Compound  Symmetry  Case  expt.  Theory  Remark  Electron affinity [eV]
La3NPBi  P21/m  (010) surface, 4.3 Å film  -  r2SCAN+SOC  -  2.53
(11-20) RbNaPb2As2 surface  P3m1  8.5 Å film  -  HISS  -  2.89
(010) InAlS2 surface  Ima2  4.5 Å film  -  DFT-LDA  -  3.66
NbReS4  P-1  free-standing 2D crystal, 2 layers  -  HSEsol  doubtful  5.85
Ba4N2HBr  R-3m  (11-20) surface, 4.0 Å film  -  hybrid DFT (HSE06)  -  0.97
MgSb2F8  -  neutral antimony vacancy (VSb) in a sheet, 33-atom cell  -  hybrid DFT (HSE06)  doubtful  7.74
Hf2SSe3  P2/m  free-standing 2D crystal, 1 layer  -  DFT-LDA  -  5.31
Ge2O3  R-3  free-standing 2D crystal, 1 layer  -  mBEEF  -  2.17
Cd3HgS4  Pmn21  (010) surface, 14.3 Å film  -  DFT (r2SCAN)  -  4.71
(100) In4PAs2Sb surface  I-42m  12.3 Å film  -  DFT-LDA  -  4.65
(001) GeSi2 surface  I41/amd  12.4 Å film, hydrogen-capped  -  DFT (PBEsol)  -  3.97
(100) Rb2SrSn2Se4 surface  C2/m  7.9 Å film  -  TM  -  3.14
Cu2CrS4  I-42m  free-standing 2D crystal, 2 layers  -  rVV10  -  5.25
(100) Rb3AuSn4 surface  Pmmn  10.6 Å film  -  MGGAC  -  2.86
(100) Ag2CuInS4 surface  I-4  5.6 Å film  -  HSEsol  -  4.41
InBiTe2  R3m  (11-20) surface, 13.1 Å film  -  DFT (r2SCAN)  -  3.84
(001) NaCdSbS3 surface  C2/c  16.5 Å film  -  hybrid DFT (HSE06)  -  2.50
(010) MgHgS2 surface  Pmc21  14.0 Å film  -  TASK  -  4.05
Mo2S3Se  Pmc21  free-standing 2D crystal, 3 layers  -  rVV10  doubtful  5.35
(010) PdNiTe surface  Pnma  3.7 Å film  -  DFT-LDA  -  4.58
(11-20) MgCd2HgTe4 surface  P3m1  9.2 Å film  -  hybrid DFT (HSE06)  -  3.66
(11-20) Sr2AuN surface  R3m  3.8 Å film  -  hybrid DFT (HSE06)  -  1.68
Sn2NiF6  -  Pt substituting for Ni in a sheet, 1 in 4  -  r2SCAN+rVV10  -  4.54
ScSbSeTe2  -  free-standing 2D crystal  -  hybrid DFT (HSE06)  -  4.02
SnPt2Se6  P-31m  free-standing 2D crystal, 2 layers  -  DFT (r2SCAN)  -  4.44
(11-20) SrCoSeO6 surface  P312  7.3 Å film  -  r2SCAN+rVV10  -  6.06
(100) In3Ga2Sb5 surface  I-4m2  4.5 Å film  -  DFT-LDA  -  4.21
tetragonal YOCl  P4/nmm  (100) surface, 3.9 Å film  -  DFT-LDA  -  2.67
(100) AlZrTaO6 surface  P42nm  7.0 Å film  -  DFT-LDA  -  4.80
(100) θ-Al2O3 surface  C2/m  11.5 Å film  Al2O3 (phase not stated): electron affinity 1 eV  DFT (PBEsol)  -  2.58
InAsF6  R-3  (11-20) surface, 7.6 Å film  -  hybrid DFT (HSE06)  -  3.29
(10-10) CaZnO2 surface  P3121  15.7 Å film  -  PBEsol+D3(BJ)  -  2.16